{"formula": "K2CdSnS4", "sg": "I-42m", "xc": "hybrid DFT (HSE06)", "calculated energy gap [eV]": 3.30, "measured": "K2CdSnS4 (monoclinic): band gap 2.2 eV"}
{"formula": "HfCrP", "sg": "P-62m", "xc": "hybrid DFT (HSE06)", "cell volume per atom [Å3/atom]": 14.1}
{"formula": "LiYPo2", "sg": "R-3m", "case": "(11-20) face, 13.1 Å film", "xc": "DFT-PBEsol", "surface energy per unit area [J/m2]": 0.57}
{"formula": "MnFe3Ni6", "sg": "P21/m", "xc": "DFT (r2SCAN)", "net magnetization [μB/atom]": 1.65}
{"formula": "NiMn2O4 (nickel manganite)", "sg": "Imma", "case": "neutral point defect V_Ni, 28-atom cell", "xc": "DFT (r2SCAN)", "calculated occupied-unoccupied gap [eV]": 0.000}
{"formula": "PtS (platinum(II) sulfide)", "sg": "P42/m", "case": "point defect Bi_Pt (site 1 of 3), 6.25% Bi", "xc": "DFT (LDA)", "calculated occupied-unoccupied gap [eV]": 0.000}
{"formula": "Sc3Ni2In4", "sg": "P-6", "case": "neutral Ni vacancy (9-fold site), 27-atom cell", "xc": "DFT (r2SCAN)", "near-Fermi-level density of states (DOS, window half-width ≈ 0.4 eV) [states/eV per atom]": 0.431}
{"formula": "CaH2PbO2Br2", "sg": "Cm", "case": "(010) face, 7.8 Å film", "xc": "DFT (r2SCAN)", "surface energy per unit area [J/m2]": 0.38}
{"formula": "RaSr2F6", "sg": "I4/mmm", "case": "(100) surface, 8.4 Å film", "xc": "hybrid DFT (HSE06)", "mean nearest-neighbour (NN) spacing [Å]": 2.482, "film thickness measured between the outermost atomic centers [Å]": 6.592, "minimum nearest-neighbour distance [Å]": 2.387}
{"formula": "hexagonal yttrium disilicide", "xc": "DFT (LDA)", "near-Fermi-level density of states (DOS, window half-width ≈ 0.4 eV) [states/eV per atom]": 0.541}
{"formula": "Ca3CrN3", "sg": "Cmcm", "case": "neutral point defect V_N (site 2 of 2), 28-atom cell", "xc": "r²SCAN+rVV10", "near-Fermi-level density of states (DOS, window half-width ≈ 0.4 eV) [states/eV per atom]": 0.221, "DOS spin polarization near E_F [%]": 37.30, "net magnetic moment of the simulation cell (spin only) [μB]": 4.897}
{"formula": "B2 ScIr", "case": "(110) face, 11.3 Å film", "xc": "HISS", "remark": "doubtful", "electron work function [eV]": 4.29}
{"formula": "Sr2CaMg3", "sg": "P4/mmm", "case": "(110) face, 11.5 Å film", "xc": "hybrid DFT (HSE06)", "electron work function [eV]": 2.88}
{"formula": "Heusler TiCo2Si", "case": "(110) face, 6.0 Å film", "xc": "DFT-PBEsol", "net magnetization [μB/atom]": 0.03}
{"formula": "Rb2NiBr4Cl2", "sg": "I4/mmm", "case": "point defect Pt_Ni, 1 in 4", "xc": "r²SCAN+rVV10", "calculated occupied-unoccupied gap [eV]": 0.065}
{"formula": "MnCo4Ni4", "sg": "I4/mmm", "case": "(100) face, 14.8 Å film", "xc": "DFT (r2SCAN)", "net magnetization [μB/atom]": 1.53}
{"formula": "γ-Ba4Ta2O9", "sg": "P63/m", "case": "point defect Na_Ba (site 2 of 3), 1 in 8", "xc": "DFT (LDA)", "calculated largest energy gap near the Fermi level [eV]": 4.060, "calculated occupied-unoccupied gap [eV]": 0.000}
{"formula": "Pd3In", "sg": "P63/mmc", "xc": "r²SCAN+rVV10", "cell volume per atom [Å3/atom]": 15.8}
{"formula": "Rb4CuSi2O7", "sg": "P-1", "xc": "hybrid DFT (HSE06)", "calculated largest energy gap near the Fermi level [eV]": 3.656, "calculated occupied-unoccupied gap [eV]": 3.656, "largest local spin magnetic moment μ_spin [μB]": 0.687}
{"formula": "SnSi4", "sg": "C2/m", "case": "point defect Bi_Sn, 25% Bi", "xc": "DFT (LDA)", "calculated occupied-unoccupied gap [eV]": 0.000}
{"formula": "HfIr5Al4", "sg": "P4/mmm", "case": "(110) face, 6.3 Å film", "xc": "DFT-PBEsol", "surface energy per unit area [J/m2]": 2.44}
{"formula": "Zr7C3N4", "sg": "C2/m", "case": "neutral point defect N_i, 42-atom cell", "xc": "DFT (LDA)", "near-Fermi-level density of states (DOS, window half-width ≈ 0.4 eV) [states/eV per atom]": 0.262}
{"formula": "stannite-type copper cadmium tin sulfide", "case": "point defect Na_Sn, 1 in 4", "xc": "DFT-PBEsol", "remark": "doubtful", "net magnetic moment of the simulation cell (spin only) [μB]": 0.929}
{"formula": "KNa7O4", "sg": "P3m1", "xc": "B3PW91", "calculated energy gap [eV]": 2.13}